r2SCAN+rVV10 run on charge-compensated Ba-doped tetragonal ZrO2 (P42/nmc) with Ba on 3.12% of cation sites and vacancies on 1.56% of O sites, on a (001) polar-phase template at 0% epitaxial strain, in its own energetically favored orientation, one Zr31BaO63 quasirandom configuration finished: cell volume divided by the number of cation sites = 34.21 Å^3, mean biaxial stress (tension positive) = 0.3 GPa
r2SCAN+rVV10 run on ZnO, layered hexagonal, buckling suppressed by constraint, cation-site dopants Li (8.33%) and In (8.33%), unstressed, disorder represented by a single Zn40Li4In4O48 quasirandom cell finished: cell volume divided by the number of cation sites = 22.82 Å^3, c-to-a ratio = 1.301